First-principles data

* hexafluoroacetylacetone (enol) adsorbed on α-cristobalite SiO2(101) with 2.4 OSiMe3 and 2.4 OH per nm², coverage 0.61 per nm², intact: r2SCAN+rVV10 (remark: distant slab atoms move, so it may depend on the cell's size; one of several forms of this termination; at best metastable, as a reacted form is lower in r2SCAN+rVV10) closest-contact distance between adsorbate H and surface O atoms not bonded to each other 2.11 Å, largest adsorption-induced change in O-H bond length -0.020 Å
* clean (0001) surface of ruthenium, surface Ru atom (bonded to 9 Ru, and to B of the adsorbate; level with the adsorbate-free surface's top heavy atom) beside reacted BCl3 (split into BCl2 (on Ru) and Cl (on Ru)), coverage 0.99 per nm²: r2SCAN ΔSCF on r2SCAN+rVV10 geometries (remark: its lab check passed, but had no case like this; other products may be lower) Ru 3d5/2 XPS peak position on a Fermi-referenced binding-energy scale calibrated with one measured line 279.59 eV, binding energy offset of the ruthenium 3d5/2 photoemission peak from the substrate's own peak -0.41 eV, initial-state contribution to the Ru 3d5/2 core-level shift relative to the substrate peak -0.39 eV, Ru 3d5/2 final-state shift vs. the substrate line -0.02 eV
* underdense amorphous InGaZnO4 of density 4.75 g/cm³, In atom (bonded to 5 O; 3.77 Å from the defect) at an O vacancy (charge +2; the missing O was bonded to 1 In, 1 Ga and 1 Zn; nearest metals In at 2.4 Å, Zn at 2.5 Å, Ga at 3.0 Å, Ga at 3.4 Å and Zn at 3.8 Å): HSE06 on r2SCAN geometries (remark: such values missed their lab check, which had only other elements; a learned potential made the glass; includes a lasting rearrangement of the glass) C_Q (e²qQ/h) of ¹¹⁵In 354 MHz
* hydroxylated m-HfO2(001), OH_br density = 7.6 nm⁻² (br = bridging), reaction O-H* + (O)2HfCl2* → (O)3HfCl* + HCl (later ligand exchange; following O-H* + HfCl4 → O-HfCl3* + HCl and then O-H* + O-HfCl3* → (O)2HfCl2* + HCl; the grafted Hf is bonded to three O of the surface; one surface proton has also moved), 1.06 nm² cell: ωB97M-V//r2SCAN+rVV10 (remark: r2SCAN+rVV10 missed its lab check on barriers; may be largely strain; the saddle may be that of another motion) activation energy Ea 1.62 eV, reverse reaction barrier measured from an intermediate 0.44 eV, overall reaction barrier, maximum energy rise from any state to a subsequent state, including product desorption 1.92 eV
* pristine RuAl(110), surface Ru atom (bonded to 6 Al and 4 Ru, and to C and O of the adsorbate; level with the adsorbate-free surface's top heavy atom) beside intact adsorbed acetone, coverage 1.00 per nm²: RPBE ΔSCF on r2SCAN+rVV10 geometries (remark: its lab check passed, but had no case like this; its calibration, in a metal, may not carry over) Ru 3d5/2 XPS peak position on a Fermi-referenced binding-energy scale calibrated with one measured line 279.18 eV
* ferroelectric o-phase (Pca21) Hf0.5Zr0.5O2 (111) layer between two grounded Ru (0001) contacts, 6 cation planes thick, ordered alloy, hcp Ru strained to fit the film, abrupt single-domain model, polarization counted from cubic fluorite, with La in place of all the outermost cations and 1/2 O removed for each outermost cation at its top interface, polarized away from the top interface: TASK on r2SCAN+rVV10 geometries (remark: not checked against measurements) through-thickness electric field in the film (positive along P, negative against it) -3.3 MV/cm
* slab model of the orthorhombic Pca21 Hf0.5Zr0.5O2 (110) surface (free-standing, 8 cation layers), polar axis c, Hf and Zr in alternate planes, 1×2 cell, bare: r2SCAN+rVV10 (remark: not checked against measurements) interlayer separation Δz between cation planes 1 and 2 (plane 1 at the surface, two-face average) 1.296 Å, interlayer separation Δz between cation planes 2 and 3 (plane 1 at the surface, two-face average) 2.226 Å, interlayer separation Δz between cation planes 3 and 4 (plane 1 at the surface, two-face average) 1.483 Å, interlayer separation Δz between cation planes 4 and 5 (plane 1 at the surface, two-face average) 2.130 Å
* bare amorphous Al2O3, Cl atom (bonded to Al of the surface; one of 2 alike) of reacted SiCl4 (split into Cl2Si (on O) and 2 × Cl (on Al)), coverage 0.90 per nm²: HSE06 ΔSCF on r2SCAN+rVV10 geometries (remark: not checked against measurements; one small patch, and a learned potential made the glass; other products may be lower) Cl 2p3/2 binding energy minus that of Cl bonded to Si in gaseous SiCl4 -2.28 eV
* the reaction SiICH2CHCH2* → SiCH2CHCH2* + I* on Ni/Si-terminated NiSi(111): optB88-vdW//rev-vdW-DF2 (remark: not checked against measurements; the surface itself rearranges; a pose that displaces a surface atom is lower) ΔE of reaction with adsorbates at infinite separation -0.15 eV
* gaseous Ta(O)H2⁺, singlet, cation of: dihydridooxotantalum: ωB97X-D3(BJ) Hirshfeld charge of the tantalum atom 1.28 e, Hirshfeld charge of the oxygen atom -0.22 e, per-atom H Hirshfeld charge -0.03 e
* hydrogen-passivated (2×1) reconstruction of the silicon (001) surface, outside the reaction site, reaction Si2H6(g) → SiH3* + SiH3* (dissociative adsorption) at neighbouring atoms of two dimers in one row (bare Ge and bare Ge), 2.36 nm² cell: transition-state theory on rev-vdW-DF2//r2SCAN+rVV10 (remark: r2SCAN+rVV10 missed its lab check on barriers) log10 of the rate constant in s⁻¹ from the adsorbed state at 800 °C 10.3, log10 of the rate constant in s⁻¹ from the adsorbed state at 1000 °C 10.4
* amorphous mixed oxide of indium, gallium and zinc in the atomic proportions 1:2:1, Ga atom (with a share of the trapped electrons; neighbours O at 1.84, 1.84 and 1.89 Å; nearest metal In at 2.59 Å; 1.61 Å from the defect) at an O vacancy (charge 0; the missing O was bonded to 1 In, 1 Ga and 1 Zn; nearest metals Ga at 1.6 Å, Zn at 1.8 Å, In at 2.0 Å, Zn at 3.4 Å and Ga at 3.5 Å): r2SCAN (remark: such values missed their lab check; a learned potential made the glass) C_Q (e²qQ/h) of ⁷¹Ga 11.7 MHz, asymmetry ηQ of the quadrupole coupling tensor 0.57